## TiNb2O6 (P42/mnm)
DFT (r2SCAN) results
magnetic moment per atom: 0.0 μB/atom

## EuPdAg4 (R3m)
DFT (r2SCAN) results
remark: the magnetic order is undecided
magnetic moment per atom: 0.0 μB/atom

## cubic PtNiK2F6 (Fm-3m, #225)
DFT (PBE) results
volumetric mass density: 4.91 g/cc
ΔE vs. competing phases: 203 meV/atom
E_coh per atom: 3.77 eV/atom

## RbK4Cl5 (Pmmn)
r²SCAN+rVV10 results
ΔE vs. competing phases: 36 meV/atom

## CsK2FeF6 (F-43m)
r²SCAN+U results
remark: the magnetic order is undecided
maximum on-site magnetic moment: 4.09 μB
μ_0M_s: 0.33 T
E(lowest non-FM order) − E(FM): 0.0 meV per magnetic atom

## trigonal CeLi2Cl6 (P-31m, #162)
r²SCAN+rVV10 results
volume: 24 Å³ per atom

## monoclinic potassium trichloride (C2/m, #12)
hybrid DFT (HSE06) results
calculated E_g: 3.5 eV

## Ca3Bi2 (Cmc21)
r²SCAN+rVV10 results
magnetic moment per atom: 0.0 μB/atom